{"compound": "SiH2I2 adsorption on fluorinated rutile-phase TiO2(110) (5.2 F_t and 5.2 F_br per nm²)", "system": "intact molecule, surface coverage 0.87 nm^-2", "method": "r2SCAN+rVV10", "remark": "the gap nearly closes, so it's sensitive to the cell and method; the surface is metastable, as it has a lower form; at best metastable, as a reacted form is lower in r2SCAN+rVV10", "shortest nonbonded distance from adsorbate I to surface F [Å]": 3.38, "largest change in I-Si bond length on adsorption [Å]": 0.004, "largest change in Si-H bond length on adsorption [Å]": 0.000}